Q: What does B3LYP-D4/C-PCM with no outer waters give for the aqueous species Cu(NH3)3⁺ (trigonal planar, singlet)?
A: The largest harmonic vibrational wave number ν̃ is 3566 cm⁻¹.

Q: What does RPBE give for Al_6 on NH-terminated TiN(111), NH filling every site of the next N layer (putative global minimum, unreacted with the surface) (remark: the same calculation in r2SCAN+rVV10 missed its lab check; an idealized termination)?
A: The cluster binding energy per atom vs. separated adatoms on the surface (positive = bound) is -0.19 eV, the dissociation energy for loss of one atom as an isolated adatom is -0.44 eV, the ΔE per atom relative to bulk metal is 0.52 eV, the mean adsorption energy per atom relative to free atoms (positive = exothermic) is 2.64 eV, the dissociation energy into adsorbed 4-atom and 2-atom clusters is -0.45 eV and the dissociation energy into adsorbed 3-atom and 3-atom clusters is 0.02 eV.

Task: estimate the PBEsol ΔSCF on r2SCAN+rVV10 geometries result for a surface Al atom (bonded to 4 O, and to Cl of the adsorbate; 3.1 Å below the adsorbate-free surface's top heavy atom) beside reacted HfCl4 (split into Cl3Hf (on F and O) and Cl (on Al)) on am-Al2O3 with a surface F concentration of 7.2 at./nm² (surface coverage 0.90 nm⁻²) (remark: its lab check passed, but had no case like this; one small patch, and a learned potential made the glass; the surface is metastable, as it has a lower form; other products may be lower).
Answer: Al 2p3/2 relative binding energy (substrate line set to zero) -0.34 eV

Task: estimate the DFT-r2SCAN result for an H atom (of a hydroxyl; nearest O at 0.966 and 2.44 Å; its O has Ga at 1.89 Å (which has 4 O), Zn at 1.97 Å (4 O)) at an O vacancy holding two H (charge +2; as one H on metal and a hydroxyl; the missing O was bonded to 2 Ga and 1 Zn; nearest metals Ga at 1.7 Å, Ga at 1.9 Å, In at 4.0 Å, Ga at 4.0 Å and Zn at 4.2 Å) in low-density non-crystalline InGaZnO4 (mass density 5.24 g/cm³) (remark: such values missed their lab check, which had only other elements; a learned potential made the glass).
Answer: nuclear quadrupole coupling constant C_Q of ²H 0.295 MHz and electric field gradient asymmetry parameter 0.08

Q: What does DFT-r2SCAN give for C on B's site next to interstitial H in BN [F-43m] (in its lowest form at each charge) (remark: not checked against measurements)?
A: The defect relaxation volume for q = 0 is 4.9 Å3, the biaxial strain coefficient of the formation energy, (001) plane, tensile strain positive, charge state q = 0 is -189 meV/%, the strain sensitivity of the defect formation energy under [110] uniaxial tensile stress, signed minimum over orientations (q = 0) is -222 meV/% and the highest slope of formation energy vs. tensile strain among defect orientations, uniaxial stress along [110], charge 0 is 32 meV/%.

Task: estimate the LC-ωPBE-D3(BJ)/SMD//B3LYP-D4 result for the aqueous cleavage of the Si-O bond of Si(CH3)-O at a corner of the cage Si4O6, whose other corners bear H (a cluster model of a low-k organosilicate) by OH⁻ (3 additional explicit H₂O, etchant at 1 mol L⁻¹, alternative pathway (direct, no adduct) rather than the lowest found) (remark: this method missed its lab check).
Answer: activation free energy at 25 °C (largest rise from the reactants or any earlier minimum) 71.8 kJ/mol

Q: What does DFT-r2SCAN give for missing O atom with 2 H atoms added, near the boundary of amorphous HfO2 on amorphous InGa3Zn2O8 (distance from interface 1 into the amorphous InGa3Zn2O8: 6.3 Å) (remark: one site in one model; the glass itself may hold the carrier; the passivant doesn't stay bonded at the defect; a nearby site is lower; a lower state of another sort isn't counted; the defect moves or rebonds away from this site; includes a wider rearrangement of the stack; the same calculation in HSE06 missed its lab check)?
A: The E_t − E_v (+4/+2), a-InGa3Zn2O8 is 1.44 eV.

Task: estimate the DFT-HSE06 result for a Si dangling bond (backed by three O) with added OH near the interface of SiO2 on Si(001) (distance from interface 1 into the amorphous SiO2: 3.1 Å) (remark: one site in one model; the site was built around H, so may be tight; a lower structure may be missing; not checked against measurements).
Answer: passivation reaction energy (negative if exothermic) exchanging atoms with O2 molecules and H2 molecules (Fermi level at mid-gap of Si) -5.73 eV and passivation energy with H2O, releasing 1/2 H2 (negative if exothermic, Fermi level at Si midgap) -3.12 eV

Q: What does r2SCAN+rVV10 give for Al-doped anatase TiO2 with 4 Al substituting for Ti and 2 oxygen vacancies per 16 formula units (most stable configuration found, cell and ions fully relaxed, P-1 symmetry) (remark: not checked against measurements; a lower form of the anatase cell exists)?
A: The mean distance between titanium and its coordinating neighbours is 1.917 Å, the minimum Ti bond distance d_min is 1.780 Å, the effective coordination number (ECN) of titanium is 5.3, the greatest distance of any Ti atom from its ideal site is 0.41 Å, the mean distance between aluminum and its coordinating neighbours is 1.837 Å and the minimum Al bond distance d_min is 1.802 Å.

Task: estimate the ωB97X-D3(BJ) result for gaseous AlMe2Et⁺ (doublet, cation of: ethyldimethylaluminium).
Answer: Hirshfeld charge on Al 0.73 e, Hirshfeld charge per methyl ligand -0.05 e, net Hirshfeld charge on the Et ligand 0.36 e, Hirshfeld spin population ρ_spin(Al) 0.13, unpaired spin population on each methyl ligand from Hirshfeld analysis 0.04 and Hirshfeld ρ_spin(C₂H₅) 0.76

Q: What does harmonic transition-state theory on optB88-vdW//rev-vdW-DF2 give for CH2OH(ads) → CH2(ads) + OH(ads) on Si-terminated t-WSi2(112) (remark: the same calculation in rev-vdW-DF2 missed its lab check on barriers; the surface itself rearranges)?
A: The base-10 logarithm of the per-site reverse rate constant in s⁻¹ at 300 °C and unit coverages is -7.9.

Task: estimate the r2SCAN+rVV10 result for amorphous SiO2 of low density (remark: the glass is a bond-switching model).
Answer: mass density, ρ 1.97 g/cm3

Task: estimate the transition-state theory on RPBE//r2SCAN+rVV10 result for the reaction Ge2H6(g) + H* → GeH3* + GeH4(g) (exchange with a surface group; the molecule's Ge atom gives one of its own H atoms to the leaving group, and takes the surface's) at a surface Si atom on H/Si(001)-(2×1) with ε∥ = +3.0% (2.51 nm² surface cell) (remark: not checked against measurements).
Answer: log10 of the number of barrier crossings per second per free site from the gas at 1 Torr, 400 °C -9.7, log10 of the number of barrier crossings per second per free site from the gas at 1 Torr, 600 °C -6.7, log10 of the number of barrier crossings per second per free site from the gas at 1 Torr, 800 °C -4.7 and log10 of the number of barrier crossings per second per free site from the gas at 1 Torr, 1000 °C -3.4

Q: What does ωB97M-V//ωB97X-D3(BJ) give for the electron-attachment-induced cleavage of vapor-phase AsOF2 into neutral AsOF and the atomic fluorine anion (remark: not checked against measurements)?
A: The 0 K thermochemical threshold energy is -0.90 eV.

Task: estimate the r2SCAN with HSE06 band edges result for interstitial Mo in anatase TiO2 [I41/amd] (in the growth that favours it most, with chemical potentials relative to the elements of 0 eV for Mo) (remark: a lower state may be missing; not checked against measurements).
Answer: E_f(q = +3, E_F = E_VBM) -7.73 eV and E_f(q = +2, E_F = E_VBM) -4.73 eV

Q: What does rev-vdW-DF2//r2SCAN+rVV10 give for the reaction La* + 3 F* + CH3CN(g) → La vacancy + LaF3(CH3CN)(g) at a top La atom (originally bonded to 9 F) on (0001) LaF3 (1.33 nm² surface cell) (remark: not checked against measurements)?
A: The overall reaction energy per removed atom is 4.46 eV.

Q: What does harmonic transition-state theory on optB88-vdW//rev-vdW-DF2 give for the reaction SiI3OC(CH3)(CHC(CH3)(O))* → SiI2OC(CH3)(CHC(CH3)(O))* + I* on Si-terminated PtSi(011) (axes b < a < c) (remark: the same calculation in rev-vdW-DF2 missed its lab check on barriers; a lower, chelated state may have been missed; the barrier may be too low, as DFT didn't follow the whole path)?
A: The log10(k_f/s⁻¹) at 200 °C is 11.8, the log10(k_f/s⁻¹) at 300 °C is 12.0 and the log10(k_f/s⁻¹) at 400 °C is 12.2.

Task: estimate the transition-state theory on PBE0-D3(BJ) result for the gas-phase reaction SnH3(iBu) → SnH4 + Me2C=CH2 (remark: not checked against measurements).
Answer: lg(k∞/s⁻¹) at T = 200 °C -20.7, lg(k∞/s⁻¹) at T = 300 °C -14.8 and lg(k∞/s⁻¹) at T = 400 °C -10.6

Task: estimate the DFT (LDA) result for Ge-doped m-Hf0.5Zr0.5O2 (space group P21/c), 3.12 cat.% Ge, with uncompensated O vacancies at 1.56% of O sites (zero stress, one Zr16Hf15GeO63 special quasirandom structure (SQS)) (remark: not checked against measurements).
Answer: calculated E_g (counting any defect levels) 2.40 eV

Q: What does HSE06 on r2SCAN geometries give for a Zn atom (bonded to 5 O at 1.94 to 2.22 Å) in amorphous In-Zn mixed oxide with a molar In-to-Zn ratio of 1:3 (pristine structure from quench run 2) (remark: such values missed their lab check; a learned potential made the glass)?
A: The C_Q(⁶⁷Zn) is -11.0 MHz.

Task: estimate the RPBE//rev-vdW-DF2 result for the reaction Mo(C6H6)2* + O* → Mo(C6H6)* + cyclo[CH(O)CHCHCHCHCH]* on Mo(110) (remark: the path may rise further; only an estimate, as no saddle converged).
Answer: E_act vs. separately adsorbed reactants 1.16 eV

Task: estimate the r2SCAN-D4//ωB97X-D3(BJ) result for dissociative electron attachment to gas-phase Ru(C4H6)(CO)2 producing Ru(C4H6)(CO)⁻ and CO (ligand: butadiene) (remark: not checked against measurements).
Answer: 0 K thermochemical threshold energy 1.16 eV

Task: estimate the transition-state theory on optB88-vdW//r2SCAN+rVV10 result for RuO4 adsorbed on amorphous Si3N4 with 4.3 NH2 and 4.3 NH per 100 Å² of surface (lateral cell area 1.16 nm², under 10 Pa of gas) (remark: not checked against measurements; an electron probably moves on adsorption; its electronic state is in doubt; one patch of a glass that a learned potential made; the slab has a lower form).
Answer: log10 of the equilibrium fractional coverage by the intact molecule at 250 °C, ignoring reactions -6.1

Q: What does PBE0-D3(BJ) give for the gas-phase reaction MnCp2 + H2O → MnCp(OH) + CpH (remark: not checked against measurements; a ground state's spin is unsure)?
A: The heat of reaction at 298 K (ΔH, negative if exothermic) is 36.5 kJ/mol and the reaction entropy at a temperature of 298 K and a pressure of 1 bar is 29 J/(mol K).

Task: estimate the r2SCAN+rVV10 + transition-state theory with a kT/h prefactor result for ordinary Hf–O bond in the vicinity of the interface of amorphous HfO2 on amorphous InGaZn4O7 (1.7 Å into the amorphous HfO2 from interface 2, total charge 0, reaction: Hf-O + H2 → Hf-H + H-O) (remark: one path at one site in one model; not checked against measurements).
Answer: log10 k_f (k_f in s⁻¹, ZPE-corrected) at 125 °C 9.7, log10 k_f (k_f in s⁻¹, ZPE-corrected) at 400 °C 11.3, log10(k_rev/s⁻¹) with zero-point energy correction at 125 °C 7.1 and log10(k_rev/s⁻¹) with zero-point energy correction at 400 °C 9.7

Q: What does r2SCAN+rVV10 on rescaled PBEsol geometries give for the step along [001] on the (110) surface of Ta [Im-3m] (unreconstructed, one layer high, from the vicinal (310) surface with terraces 4.6 Å wide) (remark: such dipoles came out smaller than the few measured ones)?
A: The step-induced dipole moment μ per edge repeat (μ > 0 lowers the work function) is 0.466 D.

Q: What does DFT-HSE06 give for H at an interstitial site in amorphous Ga-Zn oxide (Ga:Zn = 2:1 at. ratio) (structure 3, 168 atoms per cell) (remark: a learned potential made the glass; the activation energy is too high, to judge by measurements)?
A: The percolation barrier for migration, referenced to the deepest site, charge +1 is 1.43 eV.

Task: estimate the DFT-HSE06 result for substitutional Ge on the In site complexed with F in an interstitial position in c-indium sesquioxide (charge +1, spin 1/2, on the In site with 6 O at a mean 2.18 Å, about C1 symmetry, nucleus: O with 1 Ge at 2.00 Å and 3 In at 2.21 to 2.28 Å, 2.38 Å from the atom with the most spin) (remark: a lower, rearranged state exists).
Answer: Fermi contact hyperfine coupling a_iso of ¹⁷O -27.3 MHz, ¹⁷O anisotropic hfi parameter (A∥ − a)/2 -23.1 MHz, ¹⁷O NQCC -2.91 MHz, asymmetry parameter η 0.36, Voronoi atomic spin population ρ 0.132 electrons and atomic s spin population ρ_s (PAW sphere) 0.004 electrons

Task: estimate the DFT-r2SCAN result for interstitial H near the interface of amorphous Al2O3 on amorphous InGa3Zn2O8 (4.1 Å into the amorphous Al2O3 from interface 2, bonded to 1 O at charge +1, bonded to 2 Al at charge -1, Fermi level at the VBM of amorphous InGa3Zn2O8, against H2 molecules) (remark: one site in one model; its depth differs with its charge; not checked against measurements).
Answer: E_f (q = -1) 3.42 eV

Q: What does B2GP-PLYP-D3(BJ)//ωB97X-D3(BJ) give for gaseous SiH3(NC4H8) (name: (pyrrolidino)silane) (remark: not checked against measurements)?
A: The vertical ionization energy is 8.40 eV and the adiabatic ionization energy is 7.74 eV.

Task: estimate the scalar-relativistic MP2 result for an isolated pair of neutral P and Co atoms (lowest electronic state found, head-on collision, by centre-of-mass energy) (remark: not checked against measurements).
Answer: minimum approach distance at an energy of 30 eV 1.099 Å, minimum approach distance at an energy of 100 eV 0.874 Å, minimum approach distance at an energy of 300 eV 0.680 Å, minimum approach distance at an energy of 1000 eV 0.4627 Å and minimum approach distance at an energy of 3000 eV 0.308 Å

Q: What does LAK on r2SCAN geometries give for an O atom (neighbours Ga at 1.83 Å (which has 3 O), Ga at 1.89 Å (3 O), Ga at 2.01 Å (6 O); 2.16 Å from the defect) at an O vacancy holding one H (charge 0; as H on metal; the missing O was bonded to 3 Ga; nearest metals Ga at 1.4 Å, Ga at 1.8 Å, Ga at 2.6 Å, Ga at 3.4 Å and Ga at 3.5 Å) in Ga2O3 in the amorphous state (remark: not checked against measurements; a learned potential made the glass; this form is never the stable one in HSE06)?
A: The ¹⁷O isotropic hyperfine coupling constant is -45.8 MHz, the ¹⁷O hyperfine tensor eigenvalue closest to zero is -32.6 MHz, the principal value of A(¹⁷O) with the second-largest magnitude is -32.8 MHz and the ¹⁷O hyperfine coupling A_zz (largest-magnitude principal value) is -72.1 MHz.